First-principles data

DFT (r2SCAN) predicts that Zr3Fe8Sn in R3m has a bulk resistivity times mean free path along the axis where the product is largest of 37.3 ×10⁻¹⁶ Ω m² and a degree of spin polarization of the current of 12 %.
DFT (r2SCAN) gives La2Co2In in Cmmm a bulk resistivity times mean free path along the axis where the product is largest of 53.6 ×10⁻¹⁶ Ω m².
DFT (r2SCAN) gives Cu5Ag2 in I4/mmm a bulk resistivity times mean free path along the axis where the product is largest of 9.17 ×10⁻¹⁶ Ω m².
DFT (r2SCAN) predicts that Ca5Au2Cd in I4/mcm has a bulk resistivity times mean free path along the axis where the product is largest of 24.3 ×10⁻¹⁶ Ω m².
DFT (r2SCAN) predicts that La2YPt2 in P4/mbm has a bulk resistivity times mean free path along the axis where the product is largest of 18.5 ×10⁻¹⁶ Ω m².
DFT (r2SCAN) gives Hf2TiNi2 in P4/mbm a bulk resistivity times mean free path along the axis where the product is largest of 23.6 ×10⁻¹⁶ Ω m².
DFT (r2SCAN) predicts that Sr4Ca5 in I4/mmm has a bulk resistivity times mean free path along the axis where the product is largest of 23.1 ×10⁻¹⁶ Ω m² and a degree of spin polarization of the current of -4 %.
DFT (r2SCAN) predicts that DyPdTl in P-62m has a bulk resistivity times mean free path along the axis where the product is largest of 31.6 ×10⁻¹⁶ Ω m².